formula  case  functional  remark  result
a-InGaZnO4 (cooling rate 270 K/ps)  O atom (bonded to 2 In, 1 Ga and 1 Zn; 3.18 Å from the defect) at an O vacancy holding one H (charge -1; as H on metal; the missing O was bonded to 2 In, 1 Ga and 1 Zn; nearest metals Ga at 1.8 Å, Zn at 1.9 Å, In at 2.3 Å, In at 3.5 Å and In at 3.6 Å)  LAK on r2SCAN geometries  such values missed their lab check; a learned potential made the glass; metals trap two of the electrons, and in HSE06 such forms are almost never as stable as charge +1; includes a lasting rearrangement of the glass  ¹⁷O C_Q 0.73 MHz
(0001) surface of β-Si3N4 terminated by NH2 (6.0 nm⁻²) and NH (6.0 nm⁻²)  etch step (*N)SiF3 + MeOH(g) → *NH + SiF3(OCH3)(g) (MeOH breaking the last Si-N back bond; once the site has reacted with 2 HF; the site also has a dative bond), 1.50 nm² cell  r2SCAN+rVV10  the reference surface relaxed to a lower form  newly formed N–H bond distance in the product state 1.01 Å
polar orthorhombic (Pca21) ZrO2 with Ge on 9.38% of the cation sites  stress-free, one quasi-random Zr29Ge3O64 cell  DFT-LDA  not checked against measurements; the polar phase is strongly distorted  lattice parameter a 5.234 Å; cell length b 4.983 Å; cell parameter c 5.019 Å
gas-phase reaction Si(nBu)Cl3 → SiHCl3 + C4H8  C4H8: 1-butene  PBE0-D3(BJ)  not checked against measurements  298 K reaction enthalpy 151.9 kJ/mol; entropy change of the reaction at 298 K and 1 bar 167 J/(mol K)
SiMe4 adsorbed on bare Ru(0001)  coverage 0.99 per nm², intact  r2SCAN+rVV10  -  shortest H(adsorbate)-Ru(surface) bond length 2.10 Å; largest Δd(C-H) on adsorption 0.029 Å
the gas-phase dissociative ionization e⁻ + CuCl2 → CuCl⁺ + Cl + 2 e⁻  -  CCSD(T)//ωB97X-D3(BJ)  not checked against measurements  0 K thermochemical threshold energy 12.61 eV
near-interface O dangling bond back-bonded to two Hf for amorphous HfO2 on monolayer WSe2  1.6 Å into the amorphous HfO2 from interface 1  TASK  one site in one model; one charge is only metastable; the same calculation in HSE06 missed its lab check  Fermi level at the 0/-1 charge-state crossover, relative to the monolayer WSe2 VBM -1.14 eV
Mo(100)  -  DFT (PBEsol)  -  first moment of the d-projected DOS of top-layer Mo, relative to the Fermi level -0.02 eV